Simulation summary

r²SCAN+rVV10 run on CsAgZrSeS2 [#11] finished: b-axis hole effective mass = 0.35 m₀, effective mass of holes in the [101] direction = 1.0 m₀, hole mass along an axis tilted 9° from [10−1] = 42 m₀
r²SCAN+rVV10 run on C8H18O4S4 [#15] finished: b-axis hole effective mass = 7.7 m₀